Calculated properties

1. SrLi2I4 in C2/m, monoclinic: HSE06 hybrid DFT calculated E_gap 5.1 eV
2. RhSrF6 in R-3, rhombohedral: r2SCAN meta-GGA highest spin magnetic moment among all atomic sites 0.648 Bohr magnetons
3. As2Te2Se in Immm, orthorhombic: DFT (PBEsol) Debye characteristic temperature from elastic data 201.6 K
4. ordered BaGa0.5Al3.5 in P-4m2, tetragonal: DFT (PBEsol) formation energy per atom -0.3 eV per atom
5. SbGa3Se4S2 in Cm: vdW-DF-C09 hole eff. mass (directional harmonic avg.) 0.960 m_e
6. C38-type AlMnGe, uniaxial [001] strain of +1%: r2SCAN meta-GGA average transverse strain -0.248 %
7. In2CaO4 in Fd-3m, cubic, (001) in-plane biaxial strain of -2.4%: r2SCAN+rVV10 cell volume per atom 14 Å3/atom
8. RuAsP in Pmn2_1, orthorhombic, (001) in-plane biaxial strain of +1%: PBEsol on HSE06 bands with spin–orbit coupling isotropically averaged electron mobility μe at room temperature 108.2 cm2/V·s, mean electron mobility in the plane of strain at room temperature 135.4 cm2/V·s, μe at room temperature (⊥ strained plane) 53.84 cm2/V·s
9. Sn3N4 in Pnma, orthorhombic: r2SCAN+SOC (remark: doubtful: it includes the strain energy of another functional's geometry) formation energy per atom 0.3 eV per atom
10. ordered Hf0.5Ti0.5SeTe in Pm, monoclinic: rVV10 lowest zone-center optical phonon frequency (negative if imaginary) 61.59 cm⁻¹
11. BiRuTa in F-43m, cubic: DFT (PBEsol) (remark: doubtful) total (electronic + ionic) dielectric constant 36
12. V6C3N in R3, rhombohedral: r2SCAN meta-GGA cell volume per atom 10 Å3/atom